Simulation summary

compound, space group, functional, result
Te₃Tm, Cmcm, r2SCAN+rVV10, mean Bader charge (Tm) 1.75 e; mean Bader charge (Te) -0.58 e
AsNaSe₃Sn, P2₁/m, r2SCAN+rVV10, mean Bader charge (Na) 0.85 e; mean Bader charge (Sn) 0.94 e; mean Bader charge (As) 0.63 e; mean Bader charge (Se) -0.81 e
MgMnPt4Ga2, C2/m, r2SCAN, mean Bader charge (Mg) 1.64 e; mean Bader charge (Mn) 1.03 e; mean Bader charge (Pt) -1.04 e; mean Bader charge (Ga) 0.75 e
MgNi3Rh3P4, P-6m2, r2SCAN, mean Bader charge (Mg) 1.68 e; mean Bader charge (Ni) 0.08 e; mean Bader charge (Rh) -0.05 e; mean Bader charge (P) -0.44 e
BaPZn, C2/m, r2SCAN+rVV10, mean Bader charge (Ba) 1.30 e; mean Bader charge (Zn) 0.11 e; mean Bader charge (P) -1.41 e
AgInMn₂Te₄, I4̄2m, r2SCAN+rVV10, mean Bader charge (Ag) 0.15 e; mean Bader charge (Mn) 0.96 e; mean Bader charge (In) 0.85 e; mean Bader charge (Te) -0.73 e
CrIrSe₄, P2₁/c, r2SCAN, mean Bader charge (Cr) 1.18 e; mean Bader charge (Ir) 0.28 e; mean Bader charge (Se) -0.36 e
Cl₂O₂Pb₄S, C2/m, r2SCAN+rVV10, mean Bader charge (Pb) 1.25 e; mean Bader charge (O) -1.23 e; mean Bader charge (S) -1.07 e; mean Bader charge (Cl) -0.74 e